Relaxed structures from a DFT study of these cases:
- an O vacancy with added S near the interface of HfO2 on Si(001)
- an O vacancy near the interface of HfO2 on Si(001)

They can include metastable forms and reference structures, such as a clean host or a free molecule. Learned potentials proposed many of the starting structures, and made any amorphous part.

A periodic cell (H4Hf39O89SSi104, charge +1, net moment 1 μB), relaxed in r2SCAN:
237
Lattice="10.8885 0 0 0 10.8885 0 -0.3885 -0.5417 31.6355" pbc="T T T"
O 1.293 9.337 0.135
O 1.186 4.148 0.25
Si 7.633 8.365 0.387
Si 0.141 10.482 0.407
Si 5.344 10.692 0.404
Si 2.388 3.062 0.542
Si 10.858 5.182 0.642
Si 7.422 3.173 0.715
Si 5.809 4.967 0.721
Si 2.364 8.212 0.661
Si 1.218 1.308 1.673
Si 9.307 9.474 1.687
Si 6.514 1.326 1.812
Si 3.904 9.492 1.848
Si 9.286 4.016 1.9
Si 3.953 4.101 1.917
Si 6.676 6.786 1.889
Si 1.12 6.743 1.952
Si 7.989 -0.024 3.088
Si 10.702 2.597 3.124
Si 2.537 0.008 3.156
Si 5.257 8.122 3.202
Si 10.609 8.146 3.185
Si 5.2 2.648 3.259
Si 2.563 5.439 3.252
Si 8.036 5.46 3.276
Si 9.33 1.299 4.514
Si 1.164 4.012 4.502
Si 6.607 4.056 4.549
Si 1.138 9.518 4.496
Si 6.639 9.513 4.499
Si 3.855 1.31 4.604
Si 3.886 6.805 4.593
Si 9.361 6.798 4.633
Si 5.269 -0.047 5.893
Si 10.675 -0.04 5.892
Si 2.497 2.692 5.918
Si 7.984 2.682 5.878
Si 5.24 5.417 5.915
Si 10.736 5.393 5.902
Si 2.497 8.164 5.893
Si 7.96 8.166 5.912
Si 9.344 4.045 7.236
Si 3.886 9.496 7.243
Si 1.135 1.33 7.254
Si 6.618 1.327 7.256
Si 3.866 4.06 7.269
Si 1.179 6.77 7.274
Si 6.6 6.797 7.252
Si 9.323 9.505 7.278
Si 2.522 -0.027 8.576
Si 7.967 -0.027 8.645
Si 5.243 2.695 8.598
Si 10.688 2.698 8.618
Si 7.976 5.423 8.562
Si 5.23 8.137 8.617
Si 10.68 8.127 8.614
Si 2.527 5.418 8.657
Si 3.861 1.333 9.94
Si 6.615 4.084 9.922
Si 1.178 9.499 9.937
Si 9.336 1.353 9.984
Si 1.147 4.045 10.009
Si 3.908 6.774 10.004
Si 9.311 6.755 9.957
Si 6.577 9.497 9.994
Si 5.204 0.007 11.324
Si 10.731 -0.017 11.298
Si 2.53 2.667 11.344
Si 7.968 2.758 11.291
Si 5.279 5.393 11.341
Si 10.651 5.413 11.349
Si 7.925 8.076 11.317
Si 2.525 8.152 11.312
Si 9.326 9.482 12.546
Si 6.56 1.454 12.61
Si 1.172 6.775 12.646
Si 1.174 1.322 12.734
Si 3.921 4.016 12.684
Si 9.27 4.08 12.745
Si 3.847 9.529 12.691
Si 6.602 6.724 12.769
Si 7.948 0.023 13.763
Si 10.669 8.155 13.931
Si 10.68 2.721 14.039
Si 2.557 5.384 13.974
Si 5.192 8.133 14.013
Si 2.532 -0.027 14.143
Si 5.272 2.73 14.149
Si 7.947 5.388 14.239
Si 6.646 9.578 15.119
Si 9.263 1.27 15.214
Si 1.188 4.061 15.378
Si 3.811 6.793 15.353
Si 9.456 6.78 15.402
Si 1.134 9.413 15.397
Si 3.994 1.282 15.509
Si 6.617 3.983 15.713
Si 8.125 8.386 16.408
Si 10.371 -0.272 16.521
Si 1.998 7.594 16.594
Si 7.772 2.211 16.735
Si 2.693 2.817 16.701
Si 0.338 5.853 16.669
Si 5.572 -0.028 16.759
O 9.196 9.521 17.171
O 6.707 1.053 17.303
O 7.027 7.803 17.403
S 3.507 4.575 17.723
H 8.512 2.74 17.909
Si 5.638 4.574 17.879
O 10.62 0.436 17.997
O 2.168 2.009 18.013
H 2.286 7.989 17.992
O 5.035 9.92 18.029
O 0.01 5.399 18.195
O 5.979 5.948 18.696
Hf 6.011 8.041 19.096
O 5.92 3.548 19.17
Hf 9.299 10.252 19.255
Hf 1.017 1.387 19.475
O 7.703 9.13 19.505
O 3.903 7.884 19.628
O 1.705 10.282 19.569
Hf 3.699 10.016 19.728
O 10.626 2.868 19.838
O 8.161 0.925 19.869
Hf 10.159 4.885 19.942
O 8.683 6.268 19.899
O 4.622 1.071 20.026
Hf 4.069 3.186 20.332
O 10.179 8.769 20.25
Hf 6.948 5.157 20.538
O 8.495 3.825 20.6
O 2.556 4.498 20.584
O 5.428 9.548 20.723
O 10.509 0.393 20.798
Hf 6.443 0.455 20.865
O 6.614 7.224 20.893
O 2.252 1.984 21
O 4.917 4.99 21.113
Hf 3.324 6.58 21.167
Hf 8.519 7.924 21.242
Hf 9.201 2.05 21.358
O 0.384 5.303 21.524
Hf 0.878 9.584 21.49
O 1.558 7.647 21.611
O 2.962 10.106 21.659
O 7.61 9.916 21.946
O 7.238 1.922 22.072
O 4.287 2.79 22.311
Hf 1.641 3.808 22.316
O 4.41 7.558 22.404
O 9.165 6.345 22.453
O -0.224 2.825 22.568
O 6.964 4.978 22.561
O 5.323 0.306 22.727
Hf 3.314 0.851 22.778
O 10.131 8.717 22.776
Hf 5.711 8.957 22.858
O 3.077 5.358 22.966
Hf 0.187 6.762 23.036
O 1.015 -0.313 23.309
Hf 5.106 4.506 23.317
O 7.496 7.998 23.348
O 9.17 0.817 23.395
O 2.061 2.226 23.624
Hf 8.641 9.776 23.812
Hf 0.224 1.456 24.09
Hf 6.829 1.481 24.067
O 0.886 5.029 24.057
Hf 7.896 6.027 24.089
O 6.222 3.289 24.44
O 1.665 7.706 24.365
O 3.306 -0.253 24.51
O 5.772 6.021 24.563
O 6.753 10.357 24.56
O 4.983 8.6 24.787
O 9.978 6.668 24.867
Hf 2.669 5.968 24.976
O 3.749 4.205 25.136
O 8.609 4.439 25.229
Hf 1.677 9.56 25.308
O 5.116 1.385 25.518
O 0.304 2.847 25.534
O 8.977 9.616 25.744
O 0.737 0.392 25.806
O 8.039 1.502 25.764
Hf 10.564 4.784 25.795
O 7.692 7.055 25.909
Hf 4.821 10.314 25.908
Hf 5.709 7.27 26.167
Hf 4.378 2.955 26.513
O 3.689 6.837 26.502
O 1.459 5.637 26.555
Hf 9.465 7.753 26.632
Hf 7.799 3.282 26.806
O 0.408 8.677 26.772
O 3.098 9.502 26.796
O 5.941 4.178 26.922
O 6.248 9.203 27.072
Hf 8.035 -0.133 27.323
O 9.788 3.361 27.34
Hf 0.488 1.818 27.378
O 2.505 2.697 27.386
O 9.937 5.969 27.524
O 4.522 0.37 27.917
O 9.837 0.493 27.888
O 7.096 1.694 27.994
O 6.143 6.731 28.146
Hf 2.361 6.674 28.15
O 8.93 8.895 28.244
O 1.455 0.226 28.558
O 7.853 4.309 28.73
O 3.69 5.281 28.686
Hf -0.043 9.729 28.739
O 4.751 2.949 28.797
Hf 3.156 9.946 28.821
Hf 5.887 4.883 28.901
Hf 10.079 4.6 29.032
O 1.677 8.483 29.03
O 0.523 2.972 29.107
O 6.963 -0.437 29.202
Hf 2.493 3.635 29.198
O 1.209 5.373 29.192
O 4.391 8.431 29.219
Hf 6.379 8.485 29.217
Hf 5.671 1.172 29.299
O 7.502 7.34 30.497
O 10.198 10.281 30.529
O 4.422 -0.057 30.608
O 2.774 2.41 30.748
O 5.359 4.871 30.801
H 7.225 2.303 30.859
O 9.76 5.122 30.909
H 2.629 6.99 31.142
O 6.077 9 31.548

A periodic cell (H4Hf39O89SSi104, charge +2), relaxed in r2SCAN:
237
Lattice="10.8885 0 0 0 10.8885 0 -0.3885 -0.5417 31.6355" pbc="T T T"
O 1.257 9.317 0.136
O 1.162 4.122 0.252
Si 7.609 8.343 0.392
Si 0.123 10.478 0.418
Si 5.321 10.669 0.407
Si 2.376 3.051 0.539
Si 10.845 5.168 0.645
Si 7.396 3.157 0.719
Si 5.784 4.952 0.724
Si 2.333 8.197 0.665
Si 1.204 1.298 1.68
Si 9.28 9.463 1.684
Si 6.485 1.309 1.811
Si 9.262 4.004 1.897
Si 3.928 4.091 1.924
Si 6.648 6.77 1.895
Si 3.874 9.475 1.852
Si 1.096 6.728 1.96
Si 7.957 -0.042 3.088
Si 10.676 2.582 3.124
Si 2.51 -0.008 3.163
Si 5.226 8.102 3.207
Si 10.576 8.13 3.184
Si 5.169 2.63 3.26
Si 2.534 5.423 3.259
Si 8.007 5.441 3.277
Si 9.297 1.283 4.511
Si 1.131 3.998 4.506
Si 6.576 4.037 4.549
Si 1.104 9.502 4.496
Si 6.606 9.497 4.501
Si 3.825 1.295 4.61
Si 3.853 6.786 4.601
Si 9.328 6.784 4.633
Si 5.235 -0.065 5.897
Si 10.638 -0.058 5.89
Si 2.462 2.675 5.922
Si 7.949 2.661 5.879
Si 5.204 5.39 5.918
Si 10.699 5.378 5.903
Si 2.459 8.147 5.894
Si 7.923 8.148 5.914
Si 9.303 4.03 7.234
Si 6.555 6.781 7.247
Si 3.845 9.481 7.243
Si 1.095 1.314 7.252
Si 6.583 1.307 7.261
Si 3.832 4.033 7.281
Si 1.14 6.755 7.275
Si 9.286 9.489 7.28
Si 2.477 -0.044 8.574
Si 7.928 -0.046 8.649
Si 5.202 2.656 8.617
Si 10.646 2.682 8.613
Si 7.921 5.401 8.554
Si 5.187 8.121 8.615
Si 10.639 8.11 8.618
Si 2.492 5.405 8.653
Si 6.566 4.065 9.924
Si 9.249 6.737 9.943
Si 1.135 9.491 9.94
Si 3.817 1.283 9.965
Si 9.293 1.342 9.984
Si 1.114 4.028 9.994
Si 3.863 6.766 10.007
Si 6.531 9.477 9.995
Si 10.687 -0.025 11.299
Si 2.489 2.648 11.338
Si 7.915 2.737 11.292
Si 5.226 5.377 11.341
Si 10.594 5.391 11.307
Si 7.869 8.058 11.316
Si 2.485 8.15 11.319
Si 5.155 -0.055 11.366
Si 9.263 9.478 12.531
Si 6.493 1.439 12.612
Si 1.079 6.782 12.592
Si 1.145 1.307 12.732
Si 3.872 3.999 12.688
Si 9.244 4.062 12.718
Si 6.558 6.688 12.771
Si 3.807 9.454 12.78
Si 7.875 0.001 13.754
Si 2.394 5.334 13.887
Si 10.612 8.165 13.909
Si 10.626 2.692 14.025
Si 5.163 8.016 14.126
Si 2.517 0.003 14.17
Si 5.233 2.735 14.168
Si 7.94 5.379 14.199
Si 6.572 9.582 15.141
Si 9.195 1.265 15.191
Si 1.064 4.081 15.378
Si 3.544 6.696 15.375
Si 9.377 6.817 15.384
Si 1.06 9.465 15.353
Si 3.938 1.341 15.585
Si 6.656 3.981 15.672
Si 8.085 8.431 16.424
Si 10.337 -0.229 16.488
Si 1.83 7.671 16.599
Si 7.755 2.214 16.737
Si 2.71 3.033 16.713
Si 0.23 5.891 16.654
Si 5.542 -0.001 16.786
S 3.63 5.138 17.101
O 9.181 9.565 17.171
O 6.713 1.044 17.306
O 7.008 7.798 17.42
Si 5.656 4.662 17.758
O -0.206 0.498 17.94
H 8.491 2.749 17.911
H 2.255 7.999 17.98
O 5.056 9.916 18.043
O -0.018 5.401 18.179
O 2.421 2.527 18.252
O 5.391 3.41 18.75
O 6.139 5.853 18.765
Hf 6.072 8.036 19.15
Hf 9.339 10.307 19.235
Hf 1.082 1.477 19.42
O 7.766 9.142 19.512
O 1.785 10.393 19.504
O 3.971 7.844 19.602
Hf 3.748 10.005 19.734
O 10.642 2.894 19.819
O 8.179 0.941 19.88
Hf 10.187 4.914 19.947
O 8.766 6.343 19.927
O 4.645 1.021 20.067
O 10.245 8.838 20.224
Hf 4.044 3.123 20.304
O 2.624 4.537 20.515
O 8.495 3.845 20.556
O 10.575 0.456 20.744
Hf 7.045 5.257 20.668
O 5.481 9.521 20.726
Hf 6.474 0.438 20.911
O 2.237 2.001 21.01
O 6.691 7.268 20.974
O 5.041 4.869 21.082
Hf 3.319 6.574 21.149
Hf 8.619 7.991 21.265
Hf 9.236 2.065 21.36
O 0.448 5.324 21.509
Hf 0.923 9.634 21.472
O 1.599 7.673 21.581
O 2.993 10.09 21.645
O 7.66 9.917 21.957
O 7.272 1.928 22.094
O 4.283 2.76 22.32
Hf 1.688 3.814 22.302
O 4.458 7.517 22.375
O 9.205 6.357 22.456
O -0.199 2.861 22.556
O 7.027 4.96 22.638
O 5.347 0.271 22.745
Hf 3.323 0.832 22.804
O 10.184 8.743 22.759
O 3.116 5.352 22.932
Hf 5.757 8.912 22.863
Hf 0.232 6.774 23.04
O 1.078 -0.255 23.26
Hf 5.134 4.48 23.313
O 9.226 0.818 23.374
O 7.564 8.015 23.387
O 2.086 2.249 23.624
Hf 8.676 9.793 23.848
O 0.927 5.04 24.049
Hf 0.253 1.482 24.089
Hf 6.852 1.48 24.095
Hf 7.95 6.043 24.131
O 1.702 7.719 24.348
O 3.326 -0.251 24.53
O 6.209 3.275 24.468
O 5.81 6.022 24.563
O 6.805 10.36 24.578
O 5.019 8.598 24.778
O 10.019 6.679 24.872
Hf 2.709 5.975 24.974
O 3.778 4.216 25.12
O 8.648 4.44 25.247
Hf 1.702 9.555 25.333
O 5.149 1.365 25.539
O 0.349 2.859 25.539
O 0.746 0.389 25.784
O 8.079 1.508 25.764
Hf -0.278 4.789 25.804
O 9.019 9.612 25.768
O 7.733 7.052 25.941
Hf 4.844 10.3 25.925
Hf 5.743 7.259 26.173
Hf 4.424 2.967 26.499
O 3.724 6.847 26.494
O 1.504 5.655 26.553
Hf 9.509 7.75 26.659
Hf 7.846 3.279 26.834
O 0.446 8.676 26.776
O 3.117 9.494 26.803
O 5.986 4.176 26.932
O 6.265 9.185 27.08
Hf 8.069 -0.146 27.345
O 9.835 3.363 27.348
Hf 0.526 1.815 27.379
O 2.552 2.69 27.373
O 9.984 5.963 27.533
O 4.552 0.341 27.93
O 9.868 0.497 27.894
O 7.126 1.676 28.001
O 6.171 6.717 28.15
Hf 2.424 6.687 28.166
O 8.974 8.896 28.26
O 1.483 0.227 28.553
O 7.892 4.294 28.742
O 3.741 5.269 28.66
O 4.786 2.933 28.794
Hf -0.02 9.736 28.769
Hf 3.17 9.945 28.841
Hf 5.927 4.871 28.916
Hf 10.141 4.597 29.043
O 1.684 8.488 29.047
O 0.576 2.968 29.103
O 6.979 -0.463 29.212
Hf 2.548 3.626 29.191
O 1.265 5.37 29.192
O 4.361 8.369 29.187
Hf 6.355 8.466 29.227
Hf 5.699 1.155 29.306
O 7.476 7.315 30.5
O 10.203 10.308 30.54
O 4.412 -0.096 30.593
O 2.786 2.409 30.756
O 5.343 4.854 30.802
H 7.202 2.289 30.86
O 9.774 5.126 30.906
H 2.601 6.974 31.148
O 6.047 8.972 31.545

A periodic cell (H4Hf39O89SSi104), relaxed in r2SCAN:
237
Lattice="10.8885 0 0 0 10.8885 0 -0.3885 -0.5417 31.6355" pbc="T T T"
O 1.297 9.343 0.134
O 1.186 4.156 0.25
Si 7.637 8.375 0.388
Si 0.142 10.485 0.405
Si 5.35 10.703 0.402
Si 2.385 3.068 0.545
Si 10.855 5.188 0.639
Si 7.424 3.178 0.717
Si 5.812 4.974 0.721
Si 2.367 8.219 0.663
Si 1.218 1.313 1.674
Si 9.311 9.48 1.691
Si 6.518 1.332 1.817
Si 3.909 9.5 1.846
Si 9.288 4.022 1.903
Si 3.955 4.107 1.917
Si 1.121 6.749 1.95
Si 6.679 6.794 1.889
Si 7.992 -0.017 3.094
Si 10.704 2.602 3.128
Si 2.54 0.013 3.157
Si 5.26 8.129 3.203
Si 10.613 8.151 3.189
Si 5.202 2.656 3.262
Si 2.565 5.446 3.253
Si 8.037 5.467 3.278
Si 9.333 1.305 4.52
Si 1.168 4.018 4.505
Si 1.142 9.524 4.501
Si 6.642 9.518 4.504
Si 3.858 1.316 4.607
Si 6.61 4.063 4.554
Si 3.889 6.812 4.595
Si 9.365 6.804 4.637
Si 5.272 -0.042 5.898
Si 10.679 -0.034 5.898
Si 2.501 2.697 5.923
Si 7.987 2.688 5.885
Si 5.244 5.425 5.92
Si 10.74 5.398 5.907
Si 2.501 8.17 5.899
Si 7.963 8.17 5.918
Si 9.349 4.051 7.244
Si 1.141 1.336 7.262
Si 6.621 1.332 7.262
Si 3.87 4.067 7.273
Si 1.183 6.774 7.28
Si 6.605 6.801 7.261
Si 3.89 9.502 7.252
Si 9.326 9.509 7.283
Si 2.527 -0.019 8.587
Si 5.248 2.703 8.603
Si 10.694 2.705 8.626
Si 7.983 5.428 8.574
Si 5.234 8.141 8.626
Si 10.683 8.13 8.62
Si 7.969 -0.023 8.651
Si 2.532 5.423 8.665
Si 3.869 1.344 9.949
Si 6.622 4.086 9.932
Si 1.184 9.499 9.943
Si 9.342 1.356 9.989
Si 1.152 4.051 10.021
Si 3.914 6.776 10.015
Si 9.321 6.758 9.972
Si 6.583 9.5 10.005
Si 5.206 0.012 11.331
Si 10.734 -0.016 11.301
Si 7.976 2.759 11.302
Si 7.925 8.074 11.331
Si 2.528 8.155 11.32
Si 2.54 2.679 11.356
Si 5.289 5.395 11.354
Si 10.667 5.424 11.369
Si 6.567 1.454 12.622
Si 9.327 9.486 12.553
Si 1.179 1.325 12.734
Si 3.911 4.043 12.704
Si 1.198 6.771 12.676
Si 3.86 9.527 12.693
Si 9.273 4.087 12.756
Si 6.587 6.743 12.79
Si 7.947 0.014 13.781
Si 10.679 8.159 13.934
Si 10.695 2.728 14.039
Si 2.638 5.464 14.036
Si 5.121 8.095 14.044
Si 2.528 -0.042 14.134
Si 5.274 2.739 14.148
Si 7.937 5.389 14.249
Si 6.637 9.532 15.103
Si 9.292 1.254 15.213
Si 1.229 4.074 15.347
Si 9.48 6.764 15.398
Si 1.174 9.37 15.414
Si 4.013 1.254 15.484
Si 4.07 6.603 15.534
Si 6.605 3.981 15.73
Si 8.139 8.363 16.398
Si 2.121 7.535 16.538
Si 10.399 10.587 16.517
Si 5.592 -0.051 16.744
Si 7.782 2.202 16.718
Si 2.672 2.754 16.657
Si 0.39 5.856 16.655
O 9.202 9.507 17.162
O 6.721 1.034 17.297
O 7.079 7.782 17.436
O 2.048 1.898 17.889
H 8.521 2.723 17.898
S 3.484 4.394 17.87
Si 5.621 4.571 17.876
O 10.602 0.417 18.001
H 2.254 7.966 17.957
O 5.045 9.911 18.035
O 0.032 5.415 18.188
O 5.941 5.949 18.708
Hf 5.999 8.038 19.073
O 5.956 3.573 19.212
Hf 9.286 10.248 19.238
Hf 1.007 1.379 19.453
O 7.671 9.16 19.516
O 3.888 7.887 19.64
O 1.698 10.274 19.572
Hf 3.692 10.009 19.717
O 10.632 2.874 19.833
O 8.166 0.933 19.861
Hf 10.164 4.891 19.917
O 8.679 6.274 19.894
O 4.625 1.077 20.029
O 10.165 8.769 20.242
Hf 4.091 3.2 20.331
Hf 6.942 5.157 20.527
O 8.502 3.835 20.598
O 2.564 4.523 20.616
O 5.407 9.548 20.732
Hf 6.448 0.442 20.842
O 10.505 0.393 20.796
O 6.604 7.233 20.889
O 2.266 2.005 20.965
O 4.917 5 21.136
Hf 3.318 6.58 21.165
Hf 8.51 7.923 21.23
Hf 9.198 2.061 21.341
O 0.37 5.302 21.519
Hf 0.865 9.587 21.483
O 1.549 7.649 21.615
O 2.945 10.123 21.658
O 7.6 9.916 21.953
O 7.231 1.921 22.053
O 4.299 2.786 22.336
Hf 1.634 3.811 22.309
O 4.397 7.559 22.414
O 9.155 6.347 22.452
O -0.229 2.821 22.566
O 6.962 4.977 22.562
O 5.332 0.302 22.727
Hf 3.332 0.864 22.76
O 10.114 8.711 22.765
Hf 5.703 8.951 22.843
O 3.08 5.356 22.981
Hf 0.178 6.762 23.028
O 0.978 -0.342 23.328
Hf 5.108 4.498 23.322
O 9.154 0.821 23.394
O 7.486 7.999 23.354
O 2.05 2.212 23.604
Hf 8.636 9.776 23.804
Hf 6.827 1.482 24.044
Hf 0.215 1.45 24.081
O 0.88 5.03 24.052
Hf 7.887 6.031 24.08
O 1.66 7.703 24.368
O 3.299 -0.252 24.495
O 6.257 3.297 24.454
O 5.762 6.022 24.567
O 6.753 10.368 24.579
O 4.98 8.604 24.784
O 9.974 6.672 24.865
Hf 2.667 5.966 24.971
O 3.745 4.195 25.144
O 8.61 4.448 25.22
Hf 1.671 9.565 25.293
O 5.101 1.396 25.497
O 0.299 2.846 25.526
O 8.979 9.615 25.738
O 0.737 0.397 25.808
O 8.041 1.504 25.755
Hf 10.559 4.783 25.787
O 7.684 7.054 25.912
Hf 4.821 10.323 25.889
Hf 5.701 7.276 26.164
Hf 4.364 2.946 26.522
O 3.682 6.836 26.504
O 1.453 5.631 26.551
Hf 9.459 7.753 26.625
Hf 7.78 3.286 26.774
O 0.404 8.678 26.771
O 3.098 9.508 26.786
O 5.921 4.181 26.923
O 6.245 9.211 27.07
Hf 8.024 -0.127 27.301
O 9.77 3.358 27.329
Hf 0.473 1.819 27.37
O 2.489 2.699 27.391
O 9.931 5.969 27.519
O 4.513 0.387 27.904
O 9.827 0.491 27.883
O 7.079 1.701 27.973
Hf 2.341 6.669 28.142
O 6.133 6.738 28.148
O 8.92 8.893 28.238
O 1.446 0.228 28.555
O 7.842 4.315 28.718
O 3.673 5.287 28.695
Hf -0.05 9.73 28.73
O 4.739 2.956 28.802
Hf 3.153 9.949 28.802
Hf 5.877 4.887 28.896
Hf 10.054 4.596 29.023
O 1.678 8.483 29.023
O 0.503 2.973 29.105
O 6.964 -0.424 29.195
Hf 2.472 3.638 29.201
O 1.19 5.373 29.189
O 4.406 8.461 29.229
Hf 6.391 8.496 29.212
Hf 5.665 1.179 29.291
O 7.51 7.352 30.498
O 10.196 10.276 30.525
O 4.429 -0.038 30.611
O 2.762 2.412 30.747
O 5.365 4.878 30.8
H 7.226 2.308 30.86
O 9.752 5.117 30.905
H 2.63 6.996 31.142
O 6.086 9.014 31.548

A periodic cell (H4Hf39O89SSi104, charge +2), relaxed in r2SCAN:
237
Lattice="10.8885 0 0 0 10.8885 0 -0.3885 -0.5417 31.6355" pbc="T T T"
O 1.254 9.342 0.129
O 1.159 4.152 0.251
Si 7.612 8.368 0.404
Si 0.116 10.499 0.415
Si 5.32 10.687 0.404
Si 2.366 3.076 0.55
Si 10.836 5.194 0.64
Si 7.39 3.182 0.719
Si 5.781 4.979 0.723
Si 2.328 8.221 0.664
Si 1.192 1.325 1.677
Si 9.278 9.493 1.693
Si 6.478 1.335 1.81
Si 3.867 9.505 1.847
Si 9.255 4.033 1.895
Si 3.921 4.125 1.925
Si 6.639 6.799 1.898
Si 1.085 6.757 1.957
Si 7.952 -0.008 3.091
Si 10.667 2.613 3.121
Si 2.506 0.025 3.157
Si 5.217 8.14 3.206
Si 10.575 8.161 3.189
Si 5.165 2.663 3.258
Si 2.525 5.457 3.26
Si 8.002 5.473 3.275
Si 9.29 1.321 4.513
Si 1.12 4.029 4.504
Si 6.57 4.074 4.547
Si 1.103 9.54 4.494
Si 6.598 9.534 4.502
Si 3.817 1.331 4.606
Si 3.839 6.833 4.598
Si 9.32 6.817 4.633
Si 5.228 -0.025 5.897
Si 10.636 -0.02 5.885
Si 2.455 2.711 5.917
Si 7.944 2.704 5.88
Si 5.199 5.442 5.905
Si 10.689 5.409 5.904
Si 2.451 8.194 5.902
Si 7.918 8.184 5.912
Si 9.293 4.071 7.247
Si 6.551 6.819 7.249
Si 1.092 1.347 7.251
Si 6.572 1.358 7.256
Si 3.818 4.097 7.256
Si 1.119 6.8 7.27
Si 3.847 9.522 7.253
Si 9.283 9.528 7.271
Si 2.475 -0.005 8.583
Si 7.927 -0.001 8.63
Si 5.192 2.739 8.586
Si 10.648 2.72 8.612
Si 7.907 5.444 8.571
Si 2.485 5.466 8.639
Si 10.609 8.136 8.622
Si 5.195 8.162 8.625
Si 3.813 1.389 9.922
Si 6.542 4.118 9.944
Si 1.137 9.488 9.926
Si 9.29 1.373 9.971
Si 1.103 4.099 9.974
Si 3.866 6.803 10.011
Si 9.21 6.783 9.98
Si 6.551 9.529 9.991
Si 10.682 -0.028 11.254
Si 5.182 0.068 11.274
Si 2.494 2.754 11.314
Si 7.91 2.779 11.276
Si 10.58 5.431 11.316
Si 2.497 8.172 11.331
Si 5.206 5.433 11.392
Si 7.831 8.106 11.385
Si 1.114 1.377 12.606
Si 6.523 1.476 12.613
Si 1.103 6.764 12.616
Si 9.303 9.495 12.565
Si 3.821 9.64 12.638
Si 9.193 4.113 12.719
Si 3.869 4.049 12.754
Si 6.446 6.783 12.877
Si 7.9 0.019 13.758
Si 10.521 2.592 13.923
Si 10.701 8.18 13.935
Si 2.512 0.148 14.023
Si 2.275 5.232 13.982
Si 5.041 8.313 14.124
Si 5.26 2.75 14.173
Si 7.914 5.45 14.227
Si 9.258 1.168 15.212
Si 6.674 9.597 15.16
Si 0.971 3.767 15.333
Si 1.304 9.465 15.258
Si 9.494 6.782 15.385
Si 4.008 1.283 15.544
Si 6.665 3.997 15.673
Si 3.317 8.286 15.818
Si 2.423 6.249 16.047
Si 8.173 8.369 16.425
Si 10.494 10.557 16.514
Si 0.234 5.589 16.611
Si 7.846 2.246 16.727
Si 2.661 2.804 16.708
Si 5.667 0.009 16.829
H 3.774 8.888 17.081
O 9.299 9.481 17.171
O 6.77 1.128 17.32
S 3.426 4.824 17.392
O 7.069 7.781 17.416
Si 5.615 4.623 17.768
H 8.585 2.806 17.889
O -0.155 0.431 17.963
O 2.397 2.219 18.214
O -0.013 5.327 18.184
O 5.251 10.004 18.171
O 6.053 5.869 18.719
O 5.499 3.403 18.835
Hf 6.082 8.031 19.128
Hf 9.372 10.245 19.243
Hf 1.079 1.391 19.486
O 7.782 9.114 19.518
O 3.953 7.845 19.577
O 1.777 10.291 19.554
O -0.236 2.838 19.838
Hf 3.757 9.976 19.764
O 8.21 0.895 19.864
O 8.752 6.279 19.915
Hf 10.183 4.858 19.961
O 4.648 1.003 20.117
O 10.251 8.767 20.24
Hf 4.071 3.082 20.349
O 2.614 4.457 20.54
O 8.492 3.798 20.562
Hf 7.019 5.203 20.616
O 10.567 0.383 20.781
O 5.482 9.477 20.758
Hf 6.5 0.385 20.882
O 6.689 7.218 20.926
O 2.261 1.94 21.048
O 5.011 4.875 21.089
Hf 3.353 6.533 21.154
Hf 8.611 7.934 21.265
Hf 9.238 2.018 21.365
O 0.446 5.278 21.516
Hf 0.935 9.565 21.497
O 1.617 7.618 21.596
O 3.013 10.051 21.672
O 7.672 9.882 21.957
O 7.271 1.881 22.068
O 4.311 2.74 22.345
Hf 1.687 3.777 22.321
O 4.475 7.488 22.373
O 9.216 6.318 22.453
O -0.193 2.812 22.564
O 7.022 4.963 22.597
O 5.367 0.245 22.748
Hf 3.348 0.808 22.808
O 10.187 8.696 22.769
O 3.121 5.324 22.942
Hf 5.76 8.902 22.879
Hf 0.24 6.731 23.045
O 1.07 -0.316 23.29
Hf 5.151 4.464 23.325
O 9.217 0.79 23.381
O 7.561 7.977 23.368
O 2.095 2.207 23.64
Hf 8.687 9.757 23.842
Hf 0.261 1.438 24.098
Hf 6.857 1.445 24.075
O 0.932 5 24.056
Hf 7.953 6.013 24.12
O 6.272 3.261 24.441
O 1.709 7.681 24.357
O 3.333 -0.281 24.531
O 5.817 5.996 24.569
O 6.811 10.321 24.576
O 5.013 8.573 24.786
O 10.022 6.646 24.871
Hf 2.716 5.94 24.981
O 3.795 4.179 25.128
O 8.652 4.416 25.238
Hf 1.707 9.525 25.333
O 5.15 1.356 25.517
O 0.343 2.824 25.541
O 0.758 0.36 25.801
O 8.074 1.472 25.763
Hf -0.281 4.757 25.806
O 9.032 9.59 25.763
O 7.735 7.036 25.927
Hf 4.849 10.286 25.923
Hf 5.747 7.241 26.177
Hf 4.407 2.925 26.521
O 3.726 6.819 26.499
O 1.503 5.621 26.554
Hf 9.512 7.727 26.655
Hf 7.833 3.254 26.812
O 0.455 8.64 26.782
O 3.126 9.474 26.807
O 5.971 4.146 26.926
O 6.273 9.171 27.078
Hf 8.069 -0.163 27.335
O 9.821 3.335 27.344
Hf 0.517 1.792 27.387
O 2.537 2.672 27.387
O 9.978 5.937 27.527
O 4.549 0.346 27.916
O 9.866 0.47 27.894
O 7.123 1.662 27.993
Hf 2.404 6.666 28.16
O 6.175 6.703 28.153
O 8.973 8.871 28.258
O 1.479 0.208 28.564
O 7.883 4.28 28.73
O 3.725 5.258 28.67
O 4.779 2.921 28.804
Hf -0.021 9.714 28.776
Hf 3.175 9.931 28.837
Hf 5.917 4.854 28.909
Hf 10.114 4.576 29.04
O 0.557 2.953 29.108
O 1.693 8.472 29.05
O 6.981 -0.471 29.207
Hf 2.525 3.62 29.199
O 1.247 5.358 29.192
O 4.384 8.381 29.203
Hf 6.374 8.458 29.229
Hf 5.701 1.146 29.303
O 7.492 7.333 30.518
O 10.186 10.312 30.535
O 4.412 -0.083 30.589
O 2.776 2.419 30.768
O 5.355 4.872 30.799
H 7.193 2.313 30.86
O 9.761 5.135 30.897
H 2.597 6.992 31.153
O 6.052 8.993 31.551
